Calculated properties

Within OFR2, In2O6SbSc [R3] (1 + 1 superlattice) (remark: doubtful) is found to have a hole effective mass (harmonic mean over directions) of 2.717 m_0.
Within LDA, Hg2InLiS2Se2 [C2] (1 + 1 superlattice) is found to have a hole effective mass (harmonic mean over directions) of 0.196 m_0.
Within optB88-vdW, ordered RbZnAs0.5P0.5 [P-6m2] (1 + 1 superlattice) is found to have a hole effective mass (harmonic mean over directions) of 0.085 m_0, a G_VRH of 23.79 GPa, a Young's modulus E in the Hill approximation of 57.93 GPa, a highest phonon frequency at q = 0 for the cell used in the calculation of 283.9 1/cm, a Voigt-Reuss-Hill Poisson ratio ν_VRH of 0.218 and a vL (polycrystal) of 4.040 km s⁻¹.
Within r²SCAN, S2Se2SrY2 [P2] (2 + 2 superlattice) is found to have a hole effective mass (harmonic mean over directions) of 0.717 m_0.
Within AM05, ordered Li0.5Na0.5TaSe3 [Amm2] is found to have a hole effective mass (harmonic mean over directions) of 0.821 m_0.
Within LDA, Ca2H6Mg [P-3m1] is found to have a hole effective mass (harmonic mean over directions) of 0.333 m_0.
ordered Cd0.75Mg0.25Se0.5S0.5 [R3m] (4 + 4 superlattice) was studied in PBEsol, where its hole effective mass (harmonic mean over directions) equals 0.321 m_0.
Within PBEsol, AgSTl [P4/nmm] is found to have a hole effective mass (harmonic mean over directions) of 0.628 m_0, a median energy of optical transitions of 2.551 eV, a G_VRH of 4.99 GPa, a Young's modulus E in the Hill approximation of 14.33 GPa, an elastic stiffness constant C11 of 57.70 GPa and an elastic stiffness constant C12 of 26.57 GPa.
Within PBEsol, CsPdSe2Tl [Imm2] (remark: doubtful) is found to have a hole effective mass (harmonic mean over directions) of 0.523 m_0.
Within LDA, GeSSe [C2/m] is found to have a hole effective mass (harmonic mean over directions) of 1.488 m_0.
chalcopyrite Sb2SiZn was studied in PBEsol, where its hole effective mass (harmonic mean over directions) equals 0.085 m_0.
Within HLE17, chalcopyrite zinc silicon arsenide [I-42d] is found to have a hole effective mass (harmonic mean over directions) of 0.203 m_0.